First-principles data

Compound, Space group, Case, Theory, Remark, Electron effective mass m* [m₀]
Ba₂Y₂O₅, C2/m, -, DFT-PBEsol, -, 0.68
LuH2Br, R-3m, -, rev-vdW-DF2, -, 0.61
Fr₂RbLuF₆, Fm3̄m, -, DFT-r2SCAN, -, 0.41
La₂SeSO₂, Cmc2₁, -, vdW-DF2, doubtful, 0.57
BaCaB₄F₁₆, C2/m, -, N12-SX, -, 1.17
HfZrSe₄I₄, P1, -, GLLB-SC, -, 1.66
LiAgCuTaTe₄, P222, -, DFT-r2SCAN, -, 1.04
Al₃As₂Sb, Pmn2₁, -, DFT-r2SCAN, -, 0.33
Ba₂GeO₂S₂, P2₁/m, -, DFT-PBEsol, -, 0.57
ZnCdSi2As4, I-4, -, DFT-PBEsol, -, 0.06
PbCdSn₂Se₃S, Cm, -, DFT (LDA), -, 0.18
WMo₃Se₄Te₄, Cm, "2D form, thickness 1 layer", r2SCAN+D3(BJ), -, 0.54
MgZnGeO4, Imma, -, DFT-HSE06, -, 0.30
AgCrO3F, C2/m, -, HSEsol, -, 2.87
YSO, Cmce, -, DFT (LDA), -, 0.50
TaNbSnO₆, C2, -, DFT-r2SCAN, doubtful, 1.62
K4Ta3BiO12, Im-3m, -, DFT-PBEsol, doubtful, 0.27
Cd4ZnSe4S, P1, -, DFT-PBEsol, -, 0.07
Pb₂SnSeTe₂, P3m1, -, DFT-HSE06, doubtful, 0.14
Zn₂HfO₄, C2/m, -, MS-B86bl, -, 0.34
VGeO₄, I4₁md, -, MGGAC, doubtful, 2.73
HgTeCl, P-1, "sheet, 4 layers", r2SCAN+D3(BJ), -, 0.20
CsTlCu2Cl4, I222, -, DFT-PBEsol, doubtful, 1.17
BiSbSeTe₂, R3̄m, "2D form, 3-layer stack", r2SCAN+D3(BJ), -, 0.10